According to r2SCAN+rVV10//rev-vdW-DF2, the reaction Ru(CH3C(O)CHC(CH2)O)(acac)2* → Ru(acac)2* + CH3C(O)CHC(CH2)O* on Ru(10-15) (acac: acetylacetonate) (remark: the same calculation in rev-vdW-DF2 missed its lab check) has an activation energy (E_a) relative to the adsorbed reactant state of 0.71 eV.
At the optB88-vdW//rev-vdW-DF2 level, the reaction MoO(OH)* → MoO2* + H* on Mo(111) (remark: the same calculation in rev-vdW-DF2 missed its lab check) shows an activation energy (E_a) relative to the adsorbed reactant state of 0.77 eV.
According to r2SCAN+rVV10//rev-vdW-DF2, the reaction AlH3* → AlH2* + H* on Rh(111) (remark: the same calculation in rev-vdW-DF2 missed its lab check; the slab's lower magnetic state isn't used) has an activation energy (E_a) relative to the adsorbed reactant state of 0.05 eV and an apparent activation energy relative to the gas-phase reactant of -4.19 eV.
According to RPBE//rev-vdW-DF2, the reaction Ir(EtCp)(chd)* → Ir(chd)* + (EtCp)* on Ir(111) (chd: 1,3-cyclohexadiene) (remark: DFT didn't follow the whole path; the saddle is mainly another motion than the bond's breaking; the reactant is unbound in this method, so this means little) has an activation energy (E_a) relative to the adsorbed reactant state of 1.06 eV.
According to RPBE//rev-vdW-DF2, the reaction CH2CHC* → CHCHC* + H* on Mo/Si-terminated tetragonal MoSi2(110) has an activation energy (E_a) relative to the adsorbed reactant state of 1.21 eV.